{"compound": "BaPdSn3", "space_group": "I4mm", "system": "neutral Pd interstitial, 25-atom cell", "method": "DFT (r2SCAN)", "maximum change in position of a host atom [Å]": 0.346}
{"compound": "Ba₂SrReO₆", "space_group": "C2/m", "system": "neutral Cu interstitial (Cuᵢ), 30-atom cell", "method": "DFT (r2SCAN)", "maximum change in position of a host atom [Å]": 0.576}
{"compound": "SrAg₂S₂", "space_group": "I4₁/amd", "system": "neutral vacancy on the Ag sublattice (V_Ag), 30-atom cell", "method": "DFT (r2SCAN)", "maximum change in position of a host atom [Å]": 1.068}
{"compound": "Ti₂NbZn", "space_group": "I4/mmm", "system": "neutral N interstitial (Nᵢ), 36-atom cell", "method": "DFT (r2SCAN)", "maximum change in position of a host atom [Å]": 0.156}